First-principles data

- In6AlSb3As4 in R3m, #160: DFT-r2SCAN ρ_calc 6.663 g/cc, average distance from each atom to its closest neighbor 2.838 Å, unit-cell parameter a 4.079 Å, lattice constant c 71.64 Å, average Sb-site bond length (6 nearest neighbors) 3.004 Å
- W-Co-Cu compound WCo2Cu in I4/mmm, #139, at 5 GPa: DFT-PBEsol ρ_calc 13.35 g/cc, average distance from each atom to its closest neighbor 2.492 Å, average Cu-site bond length (14 nearest neighbors) 2.648 Å
- V8Hg in I4/mmm: DFT-r2SCAN ρ_calc 7.974 g/cc, average distance from each atom to its closest neighbor 2.533 Å, unit-cell parameter a 9.018 Å, lattice constant c 3.114 Å, average Hg-site bond length (14 nearest neighbors) 2.884 Å
- iron cobalt selenide FeCoSe in P-3m1, #164: r2SCAN+D3(BJ) ρ_calc 6.642 g/cc, average distance from each atom to its closest neighbor 2.400 Å, unit-cell parameter a 4.016 Å, lattice constant c 6.936 Å, average Co-site bond length (10 nearest neighbors) 2.550 Å
- AlSbSe2Te in P3m1: r2SCAN+D3(BJ) ρ_calc 5.647 g/cc, average distance from each atom to its closest neighbor 2.721 Å, unit-cell parameter a 3.886 Å, lattice constant c 9.767 Å, average Al-site bond length (6 nearest neighbors) 2.633 Å
- PCl5 in P4/nmm: r2SCAN+D3(BJ) ρ_calc 2.201 g/cc, average distance from each atom to its closest neighbor 2.056 Å, unit-cell parameter a 7.363 Å, lattice constant c 5.795 Å, mean radius of the first coordination shell around the chlorine site 2.069 Å [experimental value: PCl5 (tetragonal, P4/n): density 2.1 g/cm³]
- Ba2Au4Sn2SeS5Te2 in P1, #1: DFT-PBEsol ρ_calc 6.696 g/cc, average distance from each atom to its closest neighbor 2.504 Å, unit-cell parameter a 6.754 Å, b-axis length 7.928 Å, lattice constant c 8.326 Å, mean radius of the first coordination shell around the gold site 2.762 Å
- titanium cobalt palladium silicide TiCo2PdSi5 in P3m1, #156: DFT-r2SCAN ρ_calc 5.419 g/cc, average distance from each atom to its closest neighbor 2.324 Å, unit-cell parameter a 3.826 Å, lattice constant c 9.972 Å, average Pd-site bond length (8 nearest neighbors) 2.511 Å